Q: What does HSE give for AgMg₂GaS₄ in I-42m (carriers: holes)?
A: The HSE06 hole effective mass along the lightest direction is 2.20 m_e, the mh* in the heaviest direction (HSE06) is 5.69 m_e, the assured hole DOS mass mdh calculated with the HSE06 hybrid functional is 4.00 m_e, the hole Fermi surface complexity factor (HSE06) is 3.2, the assured hole Fermi surface complexity factor (HSE06) is 1.7 and the smallest HSE06-calculated vertical energy distance from the hole band to the next band near the VB edge is 0.07 eV.

Q: What does HSE give for In₃AsP₂ in Imm2 (carriers: holes)?
A: The HSE06 hole effective mass along the lightest direction is 0.30 m_e, the mh* in the heaviest direction (HSE06) is 0.77 m_e, the assured hole DOS mass mdh calculated with the HSE06 hybrid functional is 0.52 m_e, the hole Fermi surface complexity factor (HSE06) is 1.2, the assured hole Fermi surface complexity factor (HSE06) is 1.2 and the smallest HSE06-calculated vertical energy distance from the hole band to the next band near the VB edge is 0.04 eV.

Task: estimate the HSE result for ZnIn₂SnP₄ in I-42m (carriers: holes).
Answer: HSE06 hole effective mass along the lightest direction 0.50 m_e, mh* in the heaviest direction (HSE06) 0.58 m_e, assured hole DOS mass mdh calculated with the HSE06 hybrid functional 0.65 m_e, hole Fermi surface complexity factor (HSE06) 1.4, assured hole Fermi surface complexity factor (HSE06) 1.4 and smallest HSE06-calculated vertical energy distance from the hole band to the next band near the VB edge 0.03 eV